With r2SCAN+rVV10, we obtain for a (112)-oriented orthorhombic In1 Mg1 Pt1 surface (Pnma) a work function of 4.09 eV.
Calculations on a (110)-oriented orthorhombic In1 O5 V2 surface (Cmcm) with r²SCAN yield a work function of 4.11 eV.
Calculations on a (110)-oriented tetragonal As1 Nb3 surface (P4<sub>2</sub>/n) with r2SCAN+rVV10 yield a work function of 3.50 eV.
Calculations on a (10-12)-oriented hexagonal N2 Sc3 Si1 surface (P6<sub>3</sub>/mmc) with r2SCAN+rVV10 yield a work function of 3.24 eV.
Calculations on a (100)-oriented orthorhombic Cu2 Sn1 Te3 surface (Imm2) with r2SCAN+rVV10 yield a work function of 5.12 eV.
Calculations on a (0001)-oriented hexagonal Hg3 Ho1 surface (P6<sub>3</sub>/mmc) with r²SCAN yield a work function of 3.90 eV.
With r²SCAN, we obtain for a (21-31)-oriented rhombohedral Cd2 Ni1 Rh3 surface (R-3m) (treated as non-magnetic) a work function of 4.38 eV.
With r²SCAN, we obtain for the (001) surface of La3Ni2Ga3 (C2/m) (no spin) a work function of 2.80 eV.
With r²SCAN, we obtain for a (100)-oriented monoclinic Ga1 Ge1 Rh1 surface (P2<sub>1</sub>/m) a work function of 4.58 eV.
Calculations on a (101)-oriented orthorhombic As1 Rh1 Tb1 surface (Pnma) with r²SCAN yield a work function of 3.02 eV.
With r²SCAN, we obtain for a (102)-oriented tetragonal C1 Co1 Tb1 surface (P4<sub>2</sub>/mmc) a work function of 3.51 eV.
Calculations on a (0001)-oriented hexagonal Nb5 S8 surface (P6<sub>3</sub>/mmc) with r²SCAN yield a work function of 3.78 eV.
Calculations on a (10-11)-oriented C14 ZrOs<sub>2</sub> surface with r²SCAN yield a work function of 3.79 eV.
Calculations on a (10-13)-oriented hexagonal Au1 Zn5 surface (P-62m) with r²SCAN yield a work function of 4.31 eV.
With r²SCAN, we obtain for the (30-31) surface of Hf3Al (P63/mmc) a work function of 3.81 eV.
With r²SCAN, we obtain for a (010)-oriented orthorhombic Co1 Mn3 surface (Cmcm) a work function of 4.65 eV.